DFT results

We ran r²SCAN ΔSCF on r²SCAN+rVV10 geometries on a surface Zn atom (bonded to 4 O; 1.3 Å below the adsorbate-free surface's top heavy atom) beside intact adsorbed SiMe3(NMe2) on hydroxylated wurtzite ZnO(0001) (5.6 bridging OH/nm²) (surface coverage 0.92 nm⁻²) (remark: its lab check passed, but had no case like this; the slab has an unscreened polarization field; the slab's own field lowers the top's lines by roughly 0.2 eV against the substrate's; its calibration, in a metal, may not carry over; a bond of the surface opens) and found that its core-level Zn 2p3/2 binding energy (from the vacuum level of the adsorbate-free surface, calibrated to one measured line) is 1024.34 eV.